Simulation summary

According to HSE, Si on Y's site next to a vacancy of O in cubic Y2O3 [Ia-3] (charge 0, spin 1/2, on the Y site with 6 O at a mean 2.28 Å, about C1 symmetry, nucleus: Y with 5 O at 2.14 to 2.36 Å, 3.83 Å from the atom with the most spin) (remark: this charge is never the stable one; the isotropic part lacks core polarization) has an isotropic hyperfine constant a of yttrium-89 of -10.7 MHz and an A_dip(⁸⁹Y) (A∥ = A_iso + 2A_dip) of -1.35 MHz.